Calculated properties

HSE06-D3(BJ)//r²SCAN+rVV10 run on α-cristobalite SiO2(101) terminated by 4.9 non-geminal single silanol groups per nm², reaction O-Sn(NMe2)3* + OH → O-Sn(NMe2)2(OH)* + NMe2 (ligand's substitution by a radical; following O-H* + Sn(NMe2)4 → O-Sn(NMe2)3* + HNMe2; the grafted Sn is bonded to one O of the surface), 1.63 nm² surface cell (remark: not checked against measurements; the saddle may be that of another motion) finished: energy of the transition state above the separated reactants = -1.66 eV, reverse reaction barrier relative to the adsorbed product state = 0.23 eV